compound; case; functional; remark; result
interstitial S at the asymmetric 70° grain boundary (10 -6 -4 1)/(8 -6 -2 -9) in hcp Ru; site ranked 40 of 76 from the most stable by a learned potential, 0.99 solute atoms per nm²; LAK + Landauer transport; the same calculation in r2SCAN missed its lab check on pure metals' clean boundaries; "additional specific resistance due to the solute 0.095 fΩ m²; area-specific resistance 0.860 fΩ m²; mean electron reflection probability for incidence from the (10 6̄ 4̄ 1) grain 54.9 %; mean electron reflection probability for incidence from the (8 6̄ 2̄ 9̄) grain 60.3 %; area-normalized Landauer conductance 0.6696 ×10¹⁵ S/m²"
Co-on-Ru substitutional defect at a CsCl-type RuAl Σ5 (310)[001] symmetric tilt CSL boundary; number of solute atoms per unit GB area = 1.18 nm⁻²; LDA + Landauer transport; "the same calculation in r2SCAN missed its lab check on pure metals' clean boundaries; what a magnetic solute adds depends strongly on the functional; may not be converged"; "additional specific resistance due to the solute -0.19 fΩ m²; area-specific resistance 2.03 fΩ m²; mean probability of electron backscattering at the interface 72.7 %; area-normalized Landauer conductance 0.3578 ×10¹⁵ S/m²"
Cl at the Σ3 (111)[11̄0] STGB in bcc Mo; substitutional at Mo site, 1.45 solute atoms/nm²; PBEsol + Landauer transport; "the same calculation in r2SCAN missed its lab check on pure metals' clean boundaries; may not be converged"; "additional specific resistance due to the solute 0.068 fΩ m²; area-specific resistance 0.841 fΩ m²; mean probability of electron backscattering at the interface 51.3 %; area-normalized Landauer conductance 0.6100 ×10¹⁵ S/m²"
F interstitial at the Σ5 (210)[001] symmetric tilt GB of CsCl-structured NiAl; number of solute atoms per unit GB area = 1.36 nm⁻²; LAK + Landauer transport; "the same calculation in r2SCAN missed its lab check on pure metals' clean boundaries; may not be converged"; "additional specific resistance due to the solute 0.151 fΩ m²; area-specific resistance 1.00 fΩ m²; mean probability of electron backscattering at the interface 50.4 %; area-normalized Landauer conductance 0.5028 ×10¹⁵ S/m²"
N at the Σ5(001) twist GB in fcc Rh; interstitial segregant, 1.38 atoms/nm² of boundary; LAK + Landauer transport; "the same calculation in r2SCAN missed its lab check on pure metals' clean boundaries; may not be converged"; "additional specific resistance due to the solute 0.036 fΩ m²; area-specific resistance 0.411 fΩ m²; mean probability of electron backscattering at the interface 49.7 %; area-normalized Landauer conductance 1.209 ×10¹⁵ S/m²"
Ta at the Σ3(112)[11̄0] symmetric tilt GB in fcc Cu; substitutional at Cu site, 1.6 solute atoms/nm²; r2SCAN + Landauer transport; "this method missed its lab check on pure metals' clean boundaries; may not be converged"; "additional specific resistance due to the solute 0.419 fΩ m²; area-specific resistance 0.524 fΩ m²; mean probability of electron backscattering at the interface 37.1 %; area-normalized Landauer conductance 0.7082 ×10¹⁵ S/m²"
S at the Σ3(112)[11̄0] symmetric tilt GB in fcc Ir; substitutional at Ir site, 5.52 solute atoms/nm²; LAK + Landauer transport; "the same calculation in r2SCAN missed its lab check on pure metals' clean boundaries; may not be converged"; "additional specific resistance due to the solute 0.241 fΩ m²; area-specific resistance 0.844 fΩ m²; mean probability of electron backscattering at the interface 62.4 %; area-normalized Landauer conductance 0.7393 ×10¹⁵ S/m²"
Zn on the Ni site at the (110) twin boundary in MnP-type NiSi; number of solute atoms per unit GB area = 1.47 nm⁻²; LAK + Landauer transport; "the same calculation in r2SCAN missed its lab check on pure metals' clean boundaries; may not be converged"; "additional specific resistance due to the solute -0.030 fΩ m²; area-specific resistance 1.16 fΩ m²; mean probability of electron backscattering at the interface 40.9 %; area-normalized Landauer conductance 0.3538 ×10¹⁵ S/m²"
W substituting for Al at the Σ5 (210)[001] symmetric tilt grain boundary in L12 Al3Sc; 0.89 solute atoms per nm²; PBEsol + Landauer transport; "the same calculation in r2SCAN missed its lab check on pure metals' clean boundaries; may not be converged"; "additional specific resistance due to the solute 0.57 fΩ m²; area-specific resistance 2.05 fΩ m²; mean probability of electron backscattering at the interface 54.2 %; area-normalized Landauer conductance 0.2650 ×10¹⁵ S/m²"
C occupying Si sites at the (011) twin plane in C54 TiSi₂; 3.53 solute atoms per nm², with a the shortest axis and c the longest; LAK + Landauer transport; the same calculation in r2SCAN missed its lab check on pure metals' clean boundaries; "additional specific resistance due to the solute 0.173 fΩ m²; area-specific resistance 0.983 fΩ m²; mean probability of electron backscattering at the interface 37.7 %; area-normalized Landauer conductance 0.3838 ×10¹⁵ S/m²"